Calculations on one Sn atom on free-standing graphene with a six-atom hole (one ring) with rev-vdW-DF2 on r²SCAN+rVV10 geometries (remark: the same calculation in r2SCAN+rVV10 missed its lab check) yield a maximum binding energy over all sites, relative to the free atom (positive = bound) of 6.38 eV and an energy relative to an adatom on the pristine sheet at its deepest site of -5.91 eV. With optB88-vdW//rev-vdW-DF2, we obtain for H2* dissociation to 2 H* on Cp/Ru(0001) at 1.3 Cp/nm² (A = 1.59 nm²) (remark: the same calculation in rev-vdW-DF2 missed its lab check on clean surfaces' barriers) a forward activation barrier from the adsorbed reactant of 0.03 eV, a reverse barrier height, E_b,rev, from products at infinite separation on the surface of 0.72 eV and a transition-state energy relative to the gas-phase reactant of -0.37 eV.